DFT results

scalar-relativistic Hartree-Fock predicts that a single gas-phase pair of neutral I and Hg atoms (lowest-lying state found, classical elastic scattering, repulsive part of the interaction, vs. relative kinetic energy) (remark: not checked against measurements) has a σm at 100 eV of 6.03 Å², a σm at 300 eV of 3.99 Å², a σm at 1000 eV of 2.33 Å² and a σm at 3000 eV of 1.30 Å². scalar-relativistic ωB97M-V predicts that an isolated pair of neutral V and Y atoms (lowest electronic state found, classical scattering by the repulsive part of the potential, by centre-of-mass energy) (remark: not checked against measurements) has a σm at 100 eV of 3.87 Å², a σm at 300 eV of 2.43 Å², a σm at 1000 eV of 1.31 Å² and a σm at 3000 eV of 0.649 Å². scalar-relativistic LDA gives an isolated pair of neutral Al and Au atoms (lowest electronic state found, classical scattering by the repulsive part of the potential, by centre-of-mass energy) (remark: not checked against measurements) a σm at 100 eV of 3.94 Å², a σm at 300 eV of 2.45 Å², a σm at 1000 eV of 1.28 Å² and a σm at 3000 eV of 0.643 Å². scalar-relativistic MP2 gives an isolated pair of neutral O and K atoms (lowest electronic state found, classical scattering by the repulsive part of the potential, by centre-of-mass energy) (remark: not checked against measurements) a σm at 100 eV of 2.08 Å², a σm at 300 eV of 1.22 Å², a σm at 1000 eV of 0.547 Å² and a σm at 3000 eV of 0.216 Å².